(101) surface of α-cristobalite SiO2 with 4.9 Q³ silanols/nm², band of the Zr-O stretch of OH bonded to Zr (the higher in wavenumber of 2 such; one mode per cell) at the reacting site before the step Zr-O-H* + Hf(NMe2)4 → Zr-O-Hf(NMe2)3* + HNMe2 (earlier: ZrCl4 binds at O-H and loses Cl as HCl, then H2O replaces the grafted group's Cl with OH, releasing HCl (three times)), 1.6 nm² supercell by r²SCAN+rVV10 (remark: such values missed their lab check in r2SCAN+rVV10; less sure, as it couples to atoms that were held) -> harmonic frequency ω 702 cm⁻¹, harmonic frequency of the deuterated isotopologue (D replacing H) 681 cm⁻¹